According to PBEsol, Si_Ti at the coincidence-site interface between C54 TiSi2(001) and TiN(111) terminated by N (one antisite atom per 1.38 nm², matched at 7:19 surface cells, rotated by 4.2°, TiN strained by -3.1% and -3.6%, with a the shortest axis and c the longest) (remark: the same calculation in r2SCAN missed its lab check; an idealized interface, with no sites tried inside the TiN; may depend strongly on the coverage; the fracture surfaces are metastable; the conductor would break within itself first) has a change in work of separation per antisite atom from the Rice–Wang model, antisite on the TiSi2 fracture surface, negative for embrittlement of -2.14 eV.